Q: What does HSE03 give for Al₂Ca₂Te₅ (P3̄m1) ((0001) plane strained biaxially by +1.6%)?
A: The calculated E_g (direct) is 0.776 eV.